Calculated properties

Q: What does a mean-field microkinetic model on optB88-vdW//rev-vdW-DF2 (worse than guessing on published processes) give for thermal ALD of Co on Co(0001) from Co(acac)2, then N2O (doses: 10 Pa for 2 s then 100 Pa for 10 s, with 5 s purges, acac: acetylacetonate) (remark: this model missed its lab check; the model has no sink for the precursor's carbon, so any that stays limits growth; saturation is unsure, as dense layers rebuild the surface; no growth of Co, with solid Co3O4 favoured; that may be false, as this functional puts deposition too far uphill)?
A: The net Co growth per cycle at 200 °C is 0.00 atoms/nm².